Computed values

hybrid DFT (HSE06) predicts that lithium indium ditelluride [No. 115] has a theoretical bandgap energy of 1.7 eV. In the lab, LiInTe2 (chalcopyrite, I-42d) shows a band gap of 1.46 eV.
DFT (r2SCAN) predicts that HfSi2N4 [No. 62] has a theoretical bandgap energy of 2.0 eV.
hybrid DFT (HSE06) predicts that Al3Sn2F17 [P-1] has a theoretical bandgap energy of 6.6 eV.
GW (G₀W₀@HSE06) predicts that CaLaMgTaO6 [P21] (start: HSE06) has a theoretical bandgap energy of 7.1 eV.